r²SCAN on HSE06 geometries gives Ba on Hf's site next to Ta on Hf's site in monoclinic HfO2 [P21/c] (charge 0, spin 1/2, about C1 symmetry, nucleus: O with 1 O at 2.04 Å and 4 Hf at 2.13 to 2.77 Å, with the most spin) (remark: this charge is never the stable one; in a test radical the isotropic part was over 25% off the all-electron value) a ¹⁷O isotropic hyperfine coupling constant of -109 MHz and an electron–nuclear dipolar coupling constant T for ¹⁷O (A∥ = A_iso + 2T) of -83.8 MHz. PBEsol on HSE06 geometries predicts that the point defect Mg_{Al} in θ-alumina [C2/m, #12] (charge +1, spin 1, on the Al site with 6 O at a mean 1.93 Å, about Cs symmetry, nucleus: O with 2 Al at 1.73 Å and 1 Mg at 1.94 Å, 2.82 Å from the atom with the most spin) has a ¹⁷O isotropic hyperfine coupling constant of -3.52 MHz, an electron–nuclear dipolar coupling constant T for ¹⁷O (A∥ = A_iso + 2T) of -6.16 MHz, a ¹⁷O NQCC of 1.99 MHz and a spin-up minus spin-down electron count in the atom's Voronoi cell of 0.089 electrons.